Calculated properties

When a chlorine dopant on a sulfur site (Cl$_\text{S}$) (next to 3 Sn) in ZrSn$_{3}$S$_{4}$Se$_{4}$ [#12] (1/8 substitution) is calculated with r2SCAN, the substitutional energy is -0.75 eV.

When a nanosheet of Mo$_{2}$VSe$_{5}$Te [#8] (2 layers thick) is calculated with LDA (remark: doubtful), the workfunction is 5.47 eV.

When a (010)-oriented AcHO$_{2}$ surface [#11] (d$_{slab}$ = 12.2 Å) is calculated with HSE06, the computed E$_{g}$ is 3.73 eV.

We ran r2SCAN on a hafnium dopant on a scandium site (Hf$_\text{Sc}$) in ScCu$_{5}$Sn$_{2}$ [#123] (1/4 substitution) and found that its substitutional energy is 0.59 eV.